First-principles data

PW6B95-D3(BJ)//ωB97X-D3(BJ) predicts that the vapor-phase conversion of TaF₅ and SiH₂Cl₂ into TaHF₄ and SiHCl₂F by exchange of ligands (remark: not checked against measurements) has an enthalpy change of the reaction at 298 K of 27.3 kJ/mol.